At the transition-state theory on r2SCAN+rVV10 (no better than guessing on published processes) level, the initial uptake of tricarbonyl(trimethylenemethane)ruthenium after the inhibitor acetylacetone (enol) (100 Pa; a layer with a one-molecule gap in each cell wherever it stays) on clean C54-type TiSi<sub>2</sub>(001) in comparison with amorphous SiO<sub>2</sub> at a surface OH concentration of 4.1 per nm² (precursor pressure at the surface 10 Pa) (remark: this method missed its lab check on sticking probabilities; first steps on ideal surfaces, not a film's selectivity; one patch of a glass that a learned potential made; the limits are for a further step that takes 1 s or no time; the reference surface relaxed to a lower form; the slab has a lower form; this approach missed its lab check on selectivity; uptake on TiSi2(001) is rough) shows a lower limit of lg(r_TiSi<sub>2</sub>(001)/r_SiO<sub>2</sub>) at 250 °C of 7.2, a lower limit of lg(r_TiSi<sub>2</sub>(001)/r_SiO<sub>2</sub>) at 350 °C of 5.7, an upper bound on log10(r_TiSi<sub>2</sub>(001)/r_SiO<sub>2</sub>) at 250 °C of 8.7 and an upper bound on log10(r_TiSi<sub>2</sub>(001)/r_SiO<sub>2</sub>) at 350 °C of 10.3.